Computed values

F_O in a-InGaZnO₄, at an O site originally bonded to Zn at 1.96 Å, In at 2.03 Å, In at 2.08 Å / HSE (remark: a learned potential made the glass; not checked against measurements; one site in one model) / reaction energy ΔE for V_O (charge 0) + ½F₂ → filled site (charge +1) with EF at the conduction band minimum (negative if favourable) -3.72 eV / reaction energy ΔE for V_O (charge +2) + ½F₂ → filled site (charge +1) with EF at the conduction band minimum (negative if favourable) -3.89 eV